First-principles data

CdTe(110)/LaVO₄(001) interface / r2SCAN+rVV10 / ideal work of separation 0.51 J/m^2 / shortest nearest-neighbor distance across the interface 2.31 Å / dipole-induced potential shift at the interface 0.18 eV
InPO₄(011)/ZnSiN₂(010) interface / r2SCAN+rVV10 / ideal work of separation 1.78 J/m^2 / shortest nearest-neighbor distance across the interface 1.71 Å / dipole-induced potential shift at the interface 0.39 eV
NbO(110)/CuGaSe₂(101) interface / r2SCAN+rVV10 (remark: this method failed a lab check: work of separation) / ideal work of separation 1.60 J/m^2
Li₂Te(110)/CuInTe₂(110) interface / r2SCAN+rVV10 / ideal work of separation 0.80 J/m^2 / shortest nearest-neighbor distance across the interface 2.62 Å / dipole-induced potential shift at the interface -0.63 eV
LaPt₂(100)/LaMg₂(100) interface / r2SCAN+rVV10 / ideal work of separation 2.68 J/m^2 / shortest nearest-neighbor distance across the interface 2.60 Å / contact potential difference Φ(LaPt₂) − Φ(LaMg₂) 1.09 eV
NbIr(101)/Bi₄Se₃(0001) interface / r2SCAN+rVV10 / ideal work of separation 2.06 J/m^2 / shortest nearest-neighbor distance across the interface 2.44 Å / contact potential difference Φ(NbIr) − Φ(Bi₄Se₃) -0.62 eV
I4/mcm TiSb2(112) on Pnma CaSc2O4(100) / r2SCAN+rVV10 (remark: this method failed a lab check: work of separation) / ideal work of separation 0.94 J/m^2
BaMoO₃(111)/Sb₂Te(0001) interface / r2SCAN+rVV10 / ideal work of separation 1.32 J/m^2 / shortest nearest-neighbor distance across the interface 2.57 Å / contact potential difference Φ(BaMoO₃) − Φ(Sb₂Te) -0.42 eV